With r²SCAN, we obtain for the O$_{\mathrm{N}}$ defect (next to 1 Al and 3 Ga) in Ga$_{3}$AlN$_{4}$ (Pmm2) (1 out of 16) (remark: doubtful) a total magnetization of the cell of 0.305 Bohr magnetons and a highest spin magnetic moment among all atomic sites of 0.014 Bohr magnetons.
Calculations on V substituting for Mo (site 2 of 2) in Ca3MoO6 (R-3) (1 in 4) with r²SCAN+rVV10 yield a total magnetization of the cell of 1 Bohr magnetons and a highest spin magnetic moment among all atomic sites of 0.159 Bohr magnetons.
With PBEsol, we obtain for a neutral Fe vacancy in FeF2 (Pa-3) (24-atom cell) a total magnetization of the cell of 30 Bohr magnetons and a highest spin magnetic moment among all atomic sites of 3.709 Bohr magnetons.
With rMS-RPBEl, we obtain for the neutral v$_{\mathrm{F}}$ defect (site 2 of 2) in PdO$_{2}$F$_{2}$ (P-1) (periodic cell with 30 atoms) a total magnetization of the cell of 1.001 Bohr magnetons and a highest spin magnetic moment among all atomic sites of 0.161 Bohr magnetons.
With r²SCAN+D3(BJ), we obtain for the neutral v$_{\mathrm{In}}$ defect (site 2 of 3) in CsIn$_{5}$S$_{8}$ (C2/m) (periodic cell with 28 atoms) a total magnetization of the cell of 1 Bohr magnetons and a highest spin magnetic moment among all atomic sites of 0.342 Bohr magnetons.
With vdW-DF-cx, we obtain for the Mn$_{\mathrm{Ir}}$ defect in CeIrIn$_{5}$ (P4/mmm) (1 out of 4) (remark: doubtful) a total magnetization of the cell of 5.53 Bohr magnetons.
With r²SCAN, we obtain for the Ag$_{\mathrm{Pb}}$ defect in a sheet of PbFAt (1 out of 8) (remark: doubtful) a total magnetization of the cell of 0.111 Bohr magnetons and a highest spin magnetic moment among all atomic sites of 0.021 Bohr magnetons.
With PBEsol, we obtain for In substituting for Sr in double perovskite Sr2AlTaO6 (Fm-3m) (12.5% In) a total magnetization of the cell of 1 Bohr magnetons and a highest spin magnetic moment among all atomic sites of 0.427 Bohr magnetons.